magnesium germanium nitride (No. 174) by DFT (r2SCAN) -> density 3.68 g/cm³, cohesive energy 4.36 eV/atom [measured: MgGeN2 (Pna21): density = 4.41 g/cm³ (X-ray density, X-ray powder diffraction)]
YPt4Ge3 (No. 123) by DFT-PBEsol -> density 12.88 g/cm³, energy above competing phases 120 meV/atom, states at Fermi level 0.48 per eV per atom
aluminium (No. 6), ISPIN = 1 by DFT (r2SCAN) -> density 2.50 g/cm³, cohesive energy 3.53 eV/atom, states at Fermi level 0.351 per eV per atom [measured: Al (Fm-3m): density = 2.699 g/cm³ (nominal density); Al (fcc, Fm-3m): cohesive energy = 324 kJ/mol (0 K)]
ScZrC (No. 129) by DFT (r2SCAN) -> density 4.81 g/cm³, energy above competing phases 39 meV/atom, cohesive energy 6.43 eV/atom, states at Fermi level 0.41 per eV per atom
Li3LaSb2 (No. 164) by DFT (r2SCAN) -> density 4.80 g/cm³, energy above competing phases -29 meV/atom, cohesive energy 3.33 eV/atom
CdIn4As4Te (No. 164) by r2SCAN+rVV10 -> density 5.70 g/cm³, energy above competing phases 108 meV/atom, cohesive energy 2.95 eV/atom, states at Fermi level 0.22 per eV per atom
MgNiSi (No. 129) by DFT (r2SCAN) -> density 4.13 g/cm³, energy above competing phases 45 meV/atom, cohesive energy 4.06 eV/atom, states at Fermi level 0.49 per eV per atom
La2Sc2O (P4/mmm) by DFT (r2SCAN) -> density 5.27 g/cm³, energy above competing phases 3 meV/atom, cohesive energy 5.03 eV/atom, states at Fermi level 0.65 per eV per atom
MnReSbO7 (No. 147) by r2SCAN+U+rVV10 -> density 5.63 g/cm³, energy above competing phases 26 meV/atom
Tb5Ag2Sb (I4/mcm) by r2SCAN+rVV10 -> density 8.92 g/cm³, energy above competing phases 24 meV/atom, states at Fermi level 0.81 per eV per atom
SnSb2O6(OH)2 (C2/m) by r2SCAN+rVV10 -> density 5.94 g/cm³, energy above competing phases 40 meV/atom, cohesive energy 4.27 eV/atom
Pb3Sn3Se5S (No. 8) by vdW-DF3-opt2 -> density 7.09 g/cm³, energy above competing phases 30 meV/atom